{"formula": "amorphous In-Ga-O with In:Ga = 1:5", "case": "mean spectrum of 8 random O atoms, defect-free, melt-quenched sample 6, broadened by 1 eV, energy scale aligned to the experimental peak of ZnO", "xc": "r2SCAN with half a core hole", "remark": "such values missed their lab check; a learned potential made the glass", "E_onset (O K-edge, σ = 0.25 Mb) [eV]": 532.72, "centroid energy of the O K-edge absorption spectrum between 528 and 548 eV [eV]": 539.14, "photon energy hν of the single maximum in the O K-edge photoabsorption cross-section [eV]": 537.5}
{"formula": "tetragonal TiSrO3", "case": "gold at the titanium position (Au_Ti), net spin moment: 1 μB for charge -2, 0 μB for charge -3", "xc": "r2SCAN meta-GGA", "remark": "one charge is never the lowest (negative U); depends on the cell's size; may include a distortion of the host itself", "total mass-weighted distortion ΔQ (-2/-3) [amu^½ Å]": 15.63, "max. atomic displacement, -2/-3 [Å]": 0.93}
{"formula": "reaction Ni(dmap)2* → Ni(CH3N(CH3)CH2C(CH3)O)(dmap)* + H* on Ni/Si-terminated NiSi(111) precovered with 5.2 Cl per nm²", "case": "1.54 nm² cell, dmap: 1-dimethylamino-2-propoxide", "xc": "optB88-vdW//rev-vdW-DF2", "remark": "the same calculation in rev-vdW-DF2 missed its lab check on clean surfaces' barriers; the layer rearranges into a higher form than its reference, and a lower one may exist; the search may have missed a lower arrangement of the layer", "transition-state energy relative to the adsorbed reactant [eV]": 1.57, "energy of the activated complex relative to the reactant in the gas phase [eV]": -1.39}
{"formula": "amorphous In-Ga-Zn oxide (In:Ga:Zn = 2:3:1)", "case": "O atom (neighbours Ga at 1.86 Å (which has 4 O), Ga at 1.91 Å (4 O), In at 2.11 Å (5 O); 3.36 Å from the defect) at an O vacancy holding one H (charge +1; as H on metal; the missing O was bonded to 1 In and 2 Ga; nearest metals Ga at 1.8 Å, In at 1.9 Å, Ga at 2.8 Å, Ga at 3.3 Å and Ga at 3.4 Å)", "xc": "r2SCAN ΔSCF", "remark": "not checked against measurements; a learned potential made the glass; without the cell's charged background, about 0.2 eV higher per unit of positive charge", "XPS chemical shift ΔEb of the O 1s level relative to its mean in the defect-free film [eV]": 0.24}
{"formula": "the gas-phase dissociative electron attachment e⁻ + CoCl2(thf) → CoCl(thf)⁻ (as loosely held pieces) + Cl", "case": "thf: tetrahydrofuran", "xc": "r2SCAN-D4//ωB97X-D3(BJ)", "remark": "not checked against measurements", "thermodynamic threshold (T = 0 K) [eV]": 3.42}
{"formula": "clean (110)-oriented GaAs surface", "case": "C atom (bonded to 3 H and C; one of 3 alike) of intact adsorbed GaEt3, areal coverage of 0.74 per square nanometer", "xc": "r2SCAN+rVV10", "remark": "at best metastable, as a reacted form is lower", "shortest C–H bond length [Å]": 1.09, "longest C-H bond distance [Å]": 1.10, "C-C bond distance [Å]": 1.53, "height relative to the topmost heavy atom of the surface before adsorption [Å]": 2.0}
{"formula": "zero-bias junction of w-Al0.86B0.14N(0001) with Ta-terminated TaN(111) on both sides", "case": "thickness: 8 cation planes, alloy ordering: zigzag chains of the minority cation, electrodes: B1 TaN strained to the film, domain state: single", "xc": "LDA on r2SCAN+rVV10 geometries", "remark": "the same calculation in r2SCAN+rVV10 missed its lab check; an interface reacted; includes any change in the interface's bonding", "switching-induced shift of the electron injection barrier (P away from minus toward the electrode) [eV]": -0.07}
{"formula": "amorphous InGaZnO_x (In/Ga/Zn molar ratio 1/4/1)", "case": "Ga atom (bonded to 4 O; 3.86 Å from the defect) at an O vacancy (charge +2; the missing O was bonded to 2 In and 1 Ga; nearest metals In at 2.3 Å, Ga at 2.7 Å, In at 2.8 Å, Ga at 3.1 Å and Ga at 3.3 Å)", "xc": "LAK on r2SCAN geometries", "remark": "such values missed their lab check; a learned potential made the glass", "quadrupole interaction constant C_Q of the ⁷¹Ga nucleus [MHz]": -14.0}